clean Ru(0001) vs. methylated amorphous SiO₂ as a proxy for SiOCH, with Si-CH₃ and OH densities of 2.8 and 1.4 nm⁻², initial uptake of bis(ethylcyclopentadienyl)ruthenium after the inhibitor iodoethane (100 Pa; a layer with a one-molecule gap in each cell wherever it stays), precursor partial pressure 10 Pa / transition-state theory on r2SCAN+rVV10 (no better than guessing on published processes) (remark: this method missed its lab check on sticking probabilities; first steps on ideal surfaces, not a film's selectivity; one patch of a glass that a learned potential made; the limits are for a further step that takes 1 s or no time; the slab may have a lower form; this approach missed its lab check on selectivity; uptake on Ru(0001) may be too high; uptake on SiOCH may be too high) / lower limit of the common logarithm of the Ru(0001)-to-SiOCH uptake-rate ratio at 150 °C: 18.8 / upper estimate of log10 of the uptake rate on Ru(0001) relative to SiOCH at 150 °C: 22.8